Simulation summary

Q: What does r2SCAN+rVV10 give for Tl3RhCl7 (Cm)?
A: The atomic volume is 26.7 Å³/atom.